Computed values

At the r2SCAN level, MnRu2RhGa2 [C2/m] (remark: not the ground state) shows a mean separation ⟨d⟩ between rhodium and its 8 closest neighbors of 2.610 Å and a mean separation ⟨d⟩ between ruthenium and its 8 closest neighbors of 2.592 Å.
At the r2SCAN level, YGeS [P4/nmm] shows a formation energy per atom of -1.5 eV atom⁻¹.
According to r²SCAN+D3(BJ), Ga2Al2NP3 [R3m] has a volume of 17 Å3/atom.
According to LDA, a neutral Sc vacancy in Sc6In2O [Fm-3m] (36-atom cell) has a density of states N(E) averaged over approximately E_F ± 0.4 eV of 1.014 states/eV per atom.
According to r2SCAN, a neutral Rh-on-S antisite defect in Rh3InPbS2 [R-3m] (28-atom supercell, referenced to the pure elements) has a formation energy E_f of 2.9 eV.
At the PET-OMAD-S (machine-learned potential) level, Sc4RuCu2Ga [R-3m] shows an incompressibility of 99 GPa.
At the HSE06 level, the (010) surface of Ta10Nb3 [P-1] (10.8 Å film) (remark: doubtful: it includes the strain energy of another functional's geometry) shows a surface energy γ of 2.9 J m-2.
According to PBEsol, the Rb2NaRuF6(110) surface [Fm-3m] (6.0 Å thin film) has a surface energy γ of 0.4 J m-2.
At the r2SCAN level, WS3 [P4/nmm] shows a volume of 30 Å3/atom.
At the HSE06 level, the ordered In0.5Ga0.5P0.5As0.5(010) surface [Pmm2] (10.2 Å thin film) shows an electron affinity (EA) of 4.0 eV.
At the PBEsol level, substitutional Zr on the Ti site (site 1 of 2) in BaSr2Ti3O9 [P-3m1] (substituted fraction x = 1/6) shows a calculated widest DOS gap near the Fermi level E_F of 1.917 eV and a calculated energy gap between occupied and unoccupied states of 1.917 eV.
At the vdW-DF2 level, the (101) surface of Rh2Pt3 [I4/mmm] (8.1 Å film) (remark: doubtful: it includes the strain energy of another functional's geometry) shows a surface energy γ of 1.4 J m-2.
According to PBEsol, Al2SSe2 [Imm2] has a harmonic average of the effective mass of holes over crystal directions of 1.156 m₀, a polycrystalline shear modulus in the Voigt-Reuss-Hill approximation of 20.12 GPa, a Young's modulus (Voigt–Reuss–Hill average) of 49.57 GPa, a Poisson's ratio (Hill) of 0.232 and an aggregate compressional wave velocity V_P of 4.100 km/s.
According to PBEsol, Y2IrAuC [P4/mmm] has an incompressibility of 134 GPa.
At the MACE-MPA-0 (machine-learned potential) level, Ta6W5Ru [Immm] (remark: without LO-TO splitting) shows a highest phonon wavenumber at q = 0 (without LO–TO splitting) of 188 cm-1.
According to r2SCAN, ordered CuZn0.5Hg1.5BSe4 [C2] (remark: doubtful: the gap is so narrow that the bands may be inverted) has a harmonic average of the effective mass of holes over crystal directions of 0.129 m₀.
According to AK13, Co substituting for C (site 1 of 2) in graphite (C) [P63/mmc] (2.08% Co) (remark: doubtful: the moment doesn't fit the electron count, so bands are partly filled on this k-mesh) has a reflectivity R(λ = 589 nm) of 27.71 %, a 589 nm refractive index of 2.615, an imaginary refractive index (589 nm) of 1.185, a 193 nm refractive index of 0.677 and an imaginary refractive index (193 nm) of 0.764.
At the PBEsol level, Y5RuCu4 [P4/mmm] (remark: without LO-TO splitting) shows a highest phonon wavenumber at q = 0 (without LO–TO splitting) of 203 cm-1.
At the HSE06 level, substitutional Cd on the Zn site (4-fold site) in Ba3Zn4Si4 [C2/m] (substituted fraction x = 1/12) shows a density of states N(E) averaged over approximately E_F ± 0.4 eV of 0.228 states/eV per atom.
At the r2SCAN level, the (001) surface of Pt3AgCu8 [C2/m] (6.4 Å film) (remark: doubtful: the cells may differ in a second way, such as a distortion that only some of them made, so their differences needn't come from the stated change) shows a film thickness measured between the outermost atomic centers of 4.381 Å and a shortest nearest-neighbor distance of 2.535 Å.
According to PBEsol, the AuInBi(11-20) surface [P3m1] (4.7 Å thin film) has a calculated band-gap energy of 0.0 eV.
According to HISS, TiNbMn4 [P-3m1] (remark: doubtful: the cells may be in different spin or electronic states, so their differences needn't come from the stated change) has a density of states N(E) averaged over approximately E_F ± 0.4 eV of 0.619 states/eV per atom.
According to DD-r²SCANH, substitutional Ni on the Zn site (site 1 of 2) in ordered Mg0.5Zn0.5Se [Cm] (in-plane biaxial strain of +0.8%, (10-10) orientation (pseudocubic {211}), 1-in-8 substitution) (remark: doubtful) has a calculated widest DOS gap near the Fermi level E_F of 2.624 eV.
At the r2SCAN level, the (001) surface of TaNb2 [I4/mmm] (4.9 Å film) shows a work function φ of 3.6 eV.